{"compound": "a Si dangling bond (backed by three Si) with B in place of the Si near the interface of nitrided SiO2 on Si(001)", "system": "1.4 Å into the Si from interface 1", "method": "r2SCAN", "remark": "one site in one model; not checked against measurements", "passivation reaction energy (negative if exothermic) exchanging atoms with α-rhombohedral B and Si (Fermi level at mid-gap of Si) [eV]": 0.53}
{"compound": "a Si dangling bond (backed by three C) with B in place of the Si near the interface of nitrided SiO2 on the polar faces of 4H-SiC", "system": "0.7 Å into the 4H-SiC from interface 1, the Si face, (0001), of 4H-SiC against nitrided SiO2", "method": "HISS", "remark": "one site in one model; not checked against measurements", "passivation reaction energy (negative if exothermic) exchanging atoms with α-rhombohedral B and Si (Fermi level at mid-gap of 4H-SiC) [eV]": -0.27}